Calculated properties

When the (10-10) surface of Sc3Pd2In3 (P-62m) (12.8 Å film) is calculated with PBEsol, the N(E) within ~0.2 eV of EF is 0.788 states/eV per atom.
We ran rev-vdW-DF2 on a (11-20)-oriented slab of Sc2SiS (thickness ≈ 7 Å, indexed as {110} in the underlying cubic cell) and found that its N(E) within ~0.2 eV of EF is 0.546 states/eV per atom.
We ran HSE06 on the LaRu2GeSi(100) surface (I4mm) (thickness t = 4.2 Å) and found that its N(E) within ~0.2 eV of EF is 0.598 states/eV per atom.
We ran PBEsol on the (001) surface of NdP5 (P21/m) (5.2 Å film) (remark: doubtful: the result may owe much to the strain of another method's geometry) and found that its N(E) within ~0.2 eV of EF is 0.563 states/eV per atom.
When the (110) surface of V3Mo (Cmcm) (9.8 Å film) is calculated with r2SCAN+D3(BJ)-ATM, the N(E) within ~0.2 eV of EF is 1.306 states/eV per atom.
When the PtPd5GeSi2(010) surface (Amm2) (thickness t = 11.2 Å) is calculated with r2SCAN+SOC, the N(E) within ~0.2 eV of EF is 0.255 states/eV per atom.
We ran r2SCAN on a (100) film of W3Al8 (about 13 Å thick ({320} on the underlying tetragonal axes), with Cu for the outermost Al) and found that its N(E) within ~0.2 eV of EF is 0.232 states/eV per atom.
We ran r2SCAN on a (0001)-oriented surface of V-Rh compound VRh3 (P63/mmc) (thickness t = 6.4 Å) and found that its N(E) within ~0.2 eV of EF is 1.164 states/eV per atom.